{"compound": "Cd2SeTe", "space_group": "P3m1", "system": "neutral Se vacancy, 36-atom cell, from the pure elements", "method": "DFT-LDA", "defect formation enthalpy ΔHf [eV]": 2.6}
{"compound": "(11-20) Mg3P2 surface", "space_group": "#164", "system": "12.4 Å film", "method": "vdW-DF-cx", "electron affinity (EA) [eV]": 3.1}
{"compound": "ZnO", "system": "slab model of the (10-10) surface, about 11 Å thick, with Mg for the outermost Zn", "method": "DFT (PBE)", "calculated lowest direct band-gap energy E_dir [eV]": 1.216}
{"compound": "FeV", "space_group": "#221", "method": "AM05", "density of states within about 0.2 eV of the Fermi energy [states/eV per atom]": 1.347, "average vF [10⁵ m/s]": 2.736, "degree of spin polarisation around EF [%]": 60.78, "highest spin moment of any atom [μB]": 0.908, "expt.": "ordered moment = 0.9 μB (for Fe, ordered alloy, sublattice average, slight atomic disorder, neutron diffraction)"}
{"compound": "Sn3HfSe8", "space_group": "#10", "system": "Te substitutional on Se (site 3 of 4), 1 in 16", "method": "DFT (PBE)", "density of states within about 0.4 eV of the Fermi energy [states/eV per atom]": 0.183}
{"compound": "(0 1 0) Ni2GeSi surface", "space_group": "#26", "system": "5.6 Å film", "method": "DFT (PBEsol)", "surface formation energy [J m⁻²]": 2.2}
{"compound": "Hg2CdS3", "space_group": "#156", "system": "neutral S interstitial, 24-atom cell, from the pure elements", "method": "DFT (PBEsol)", "defect formation enthalpy ΔHf [eV]": 1.4}
{"compound": "(11-20) AlGaPSb surface", "space_group": "#156", "system": "12.3 Å film", "method": "DFT (PBEsol)", "calculated lowest direct band-gap energy E_dir [eV]": 0.666}
{"compound": "(11-20) AlInSb2 surface", "space_group": "#156", "system": "11.2 Å film", "method": "DFT-LDA", "ionization potential [eV]": 5.0}
{"compound": "Nb3Ta2CN4", "space_group": "#156", "system": "O substitutional on C, 1 in 4", "method": "DFT (PBEsol)", "remark": "doubtful", "density of states within about 0.4 eV of the Fermi energy [states/eV per atom]": 0.209}
{"compound": "ZnCdAs4", "space_group": "#22", "method": "r2SCAN meta-GGA", "calculated widest band gap in the vicinity of the Fermi level [eV]": 0.713, "calculated occupied-unoccupied gap [eV]": 0.713}
{"compound": "RuTiSr2O6", "space_group": "#123", "method": "r2SCAN+rVV10", "density of states within about 0.4 eV of the Fermi energy [states/eV per atom]": 0.273, "degree of spin polarisation around EF [%]": -15.45, "highest spin moment of any atom [μB]": 0.656}
{"compound": "wurtzite InN", "space_group": "#186", "system": "Pb substitutional on In, 1 in 18", "method": "DFT (PBEsol)", "substitutional energy [eV]": 1.7}
{"compound": "GaAl2B3N3P3", "space_group": "#189", "system": "Pb substitutional on Al, 1 in 6", "method": "PET-OMat-S+D3(BJ) (machine-learned potential)", "substitutional energy [eV]": 4.1}
{"compound": "wurtzite AlP", "space_group": "P63mc", "system": "(10-10) surface, 13.4 Å film", "method": "DFT (PBEsol)", "surface formation energy [J m⁻²]": 0.9}
{"compound": "Cd5ZnSeTe5", "space_group": "P3m1", "system": "Sb substituting for Te (site 4 of 5), 1 in 15", "method": "HSEsol", "remark": "doubtful", "calculated widest band gap in the vicinity of the Fermi level [eV]": 0.830, "total spin moment per cell [μB]": 0.000, "highest spin moment of any atom [μB]": 0.000}